Task: estimate the r²SCAN result for In3 Mg2 Ru1 (space group R-3m).
Answer: density of states within about 0.4 eV of the Fermi level 0.397 states/eV per atom and highest zone-centre vibration of the computed cell 264.9 cm⁻¹

Q: What does r2SCAN-L give for Ce3Ni2O6 (space group I4/mmm)?
A: The density of states within about 0.4 eV of the Fermi level is 0.890 states/eV per atom, the spin polarisation near the Fermi level is 68.74 % and the largest spin moment on one atom is 0.755 μB.

Task: estimate the LDA+SOC result for Bi2 Se6 Sn3 (space group P-31m).
Answer: density of states within about 0.4 eV of the Fermi level 0.172 states/eV per atom

Task: estimate the HSE12s+SOC result for PtTiNb2S8 (space group P3m1) (+1.2% biaxial strain in the (0001) plane).
Answer: density of states within about 0.4 eV of the Fermi level 0.318 states/eV per atom